{"compound": "WMoC", "space_group": "#164", "system": "(10-10)-oriented surface, 10.5 Å slab", "method": "r2SCAN", "DOS within ~0.2 eV of EF [states/eV per atom]": 0.597}
{"compound": "PtAuSn4", "space_group": "P4/mmm", "method": "r2SCAN", "DOS within ~0.2 eV of EF [states/eV per atom]": 0.411}
{"compound": "Sr3Cu2Ga7", "space_group": "#12", "system": "(100)-oriented surface, 9.1 Å slab", "method": "BEEF-vdW", "DOS within ~0.2 eV of EF [states/eV per atom]": 0.463}
{"compound": "Zr2Ta2Rh", "space_group": "#139", "system": "(101)-oriented surface, 6.5 Å slab", "method": "r2SCAN+D3(BJ)", "DOS within ~0.2 eV of EF [states/eV per atom]": 0.890}
{"compound": "Sc3MnAl3Si2", "space_group": "P-62m", "system": "(10-10) surface, 22.8 Å film", "method": "PBEsol", "remark": "not the ground state", "DOS within ~0.2 eV of EF [states/eV per atom]": 0.634, "spin polarisation near the Fermi level [%]": -47.57, "highest spin moment of any atom [Bohr magnetons]": 1.605}
{"compound": "Pt2Au", "space_group": "#164", "system": "(0001)-oriented surface, 13.9 Å slab", "method": "rVV10+SOC", "DOS within ~0.2 eV of EF [states/eV per atom]": 1.101}
{"compound": "Sc4C2SbTe", "space_group": "#187", "system": "(11-20)-oriented surface, 3.4 Å slab", "method": "PBEsol", "remark": "doubtful", "DOS within ~0.2 eV of EF [states/eV per atom]": 0.091}
{"compound": "MgY2Sc", "system": "(110) film, about 7 Å thick, with Ag for the outermost Mg", "method": "r2SCAN", "DOS within ~0.2 eV of EF [states/eV per atom]": 1.528}